## diamond cubic Si, Os interstitial defect, charge 0, spin 1, about Td symmetry, nucleus: Si with 4 Si at 2.35 to 2.39 Å and 1 Os at 2.71 Å, 2.71 Å from the atom with the most spin, mean of 6 alike
DD-PBE0 on HSE06 geometries results
remark: rough, as it's sensitive to the k-mesh; the isotropic part lacks core polarization
isotropic ²⁹Si hyperfine coupling a: 6.01 MHz
axial ²⁹Si hyperfine coupling b (A∥ = a + 2b): 0.53 MHz